According to r²SCAN, a B_Si-Hᵢ pair in zircon-type HfSiO₄ (charge 0, C1 symmetry, local vibrational mode: the 4th highest of 4, shared by the defect's B and H, in a phonon gap) has a fraction of the mode's kinetic energy localized on the defect's B atom of 0.41, a kinetic energy distribution (KED) fraction for the more strongly contributing of 2 O atoms located 1.39 Å from the defect B of 0.13, a fraction of the mode's kinetic energy localized on the defect's H atom of 0.12, a mode kinetic energy fraction on O at 1.41 Å from the defect's B of 0.08, a fractional contribution to the mode's kinetic energy from the smaller contributor of 2 oxygen atoms 1.39 Å from the defect's boron of 0.08 and a mode kinetic energy fraction on O at 0.97 Å from the defect's H of 0.06.
At the LDA level, polar orthorhombic (Pca21) ZrO2 with Ge on 6.25% of the cation sites, with the dopants filling adjacent cation planes in turn, normal to the polar phase's c axis (stress-free, Zr30Ge2O64 cell, uniform polarization reversal with the polar and spacer layers swapping roles) (remark: not checked against measurements) shows a barrier height for polarization switching of 9.0 meV per formula unit, a ΔE between final and initial polarization states, E_final − E_initial, with dopants kept on their original sites of -13.9 meV per formula unit and a spontaneous polarization P_s (half the switched charge along c) of 48.2 μC cm⁻².
At the transition-state theory on rev-vdW-DF2//r2SCAN+rVV10 level, (cyclopentadienyl)tris(dimethylamido)hafnium adsorbed on Cu₂O(100) slab with 5.6 bridge-bonded OH per nm² (native Cu oxide model) (1.43 nm² cell, gas at 10 Pa) (remark: not checked against measurements) shows a log₁₀ of the equilibrium fractional surface coverage of the undissociated molecule at 250 °C, reactions excluded of -7.2.
According to r2SCAN ΔSCF on r2SCAN+rVV10 geometries, an S atom (bonded to H and C, and to 2 Ru of the surface) of intact adsorbed BuSH on pristine Ru(0001) (coverage 0.99 per nm²) (remark: its lab check passed, but had no case like this; at best metastable, as a reacted form is lower) has a S 2p3/2 core-electron binding energy (CEBE) from E_F on a scale anchored to one measured line of 164.01 eV.
At the ωB97M-V//ωB97X-D3(BJ) level, the gas-phase reaction HfCpCl3 + Si(OH)(NH2)3 → Hf(OSi(NH2)3)CpCl2 + HCl (second reactant: a molecular model of a silanol on nitride; surface modeled: silicon nitride) (remark: not checked against measurements; the saddle lies below the separated products; another of the model's groups binds in the highest saddle, which may lie too low) shows a Δ‡H at 298 K (singlet PES, referenced to separated reactants) of -34.3 kJ mol⁻¹.
According to ωB97X-D3(BJ), the activated complex in the gas-phase protolytic reaction between Rh(CH₂CHCH₂)₃ and N₂H₄ that yields Rh(CH₂CHCH₂)₂(NH₂NH) and CH₃CHCH₂ (singlet path) has a r_Rh–C (breaking bond) of 2.30 Å, a Mayer bond order for the Rh-C bond being cleaved of 0.77, a r_H–N (breaking bond) of 1.39 Å, a Mayer bond order for the H-N bond being cleaved of 0.32, a bond-forming Rh···N distance of 2.07 Å and a Mayer bond order of the forming Rh-N bond of 0.62.
According to HSE06 on r2SCAN geometries, an O atom (bonded to 1 In, 1 Ga and 1 Zn at 1.81 to 2.09 Å) in a-InGaZnO₄ (low density, 5.24 g/cc) (defect-free, quenched sample 7) (remark: such values missed their lab check; a learned potential made the glass) has a ¹⁷O quadrupolar coupling constant C_Q of 5.39 MHz.
At the r2SCAN+rVV10 level, the band of the rock of CH2 bonded to C and N (mixed with the rock of CH3 bonded to C; 2 modes per cell) at the reacting site after the step O-H* + O-Hf(NEtMe)3* → (O)2Hf(NEtMe)2* + HNEtMe (earlier: Hf(NEtMe)4 binds at O-H and loses NEtMe as HNEtMe) on SiO₂ (amorphous, surface OH: 4.1 nm⁻²) (1.5 nm² cell) (remark: not checked against measurements; one small patch, and a learned potential made the glass; the product may have lower forms) shows an out-of-plane IR intensity per cell of 2.4 km/mol.